Calculated properties

crystal & space group & system & functional & remark & result \\
\hline
ScAsSe & Pnma & (001) surface, 4.5 Å film & HSE06 & - & average nearest-neighbor distance 2.562 Å; extent of the slab's atomic coordinates along the surface normal 3.526 Å; shortest interatomic distance 2.562 Å \\
tetragonal Nb6WPt & I4/mmm & - & PBEsol & - & C33 318.6 GPa; C44 74.34 GPa; ν_VRH 0.350; longitudinal wave speed c_L in a polycrystal 5.208 km s⁻¹; polycrystalline shear wave velocity 2.501 km s⁻¹; elastic Debye temperature θ_D 325.9 K \\
orthorhombic SrBiCuS3 & Cmcm & - & r2SCAN & - & average volume per atom 22.7 A^3/atom \\
In4Al3GaN2As6 & Cm & - & PET-OMat-S (machine-learned potential) & - & heat of formation -0.28 eV atom⁻¹ \\
tetragonal BaMgPt2In & I-4m2 & - & HSE06 & - & N(E) within ~0.4 eV of E_F 0.402 states/eV per atom; G_VRH 23.20 GPa; VRH Young's modulus 63.05 GPa; C11 99.07 GPa; C12 49.55 GPa; C13 65.39 GPa \\
gamma-TiAl & - & Cr_Al, 1 in 16 & BEEF-vdW & doubtful: it includes the strain energy of another functional's geometry & energy of substitution 1.07 eV \\
(0 1 0) orthorhombic TaPt5 surface & Cmmm & 11.8 Å film & r2SCAN & - & average nearest-neighbor distance 2.711 Å; extent of the slab's atomic coordinates along the surface normal 9.619 Å; shortest interatomic distance 2.681 Å \\
(11-20) rhombohedral Fe2Ni5 surface & R-3m & 3.7 Å film & r2SCAN & - & specific surface energy 2.36 J/m² \\